Computed values

[DD-r2SCANH] triclinic C5H9NO6S in #2, +3% uniaxial strain parallel to [001]: calculated band gap = 6.92 eV